First-principles data

ScSbO4 (Pnc2) / an optimally tuned hybrid (PBE-based) / tuned share of exact exchange at short range: 26.2 % / spread of the Wannier function that it's tuned on: 0.95 Å²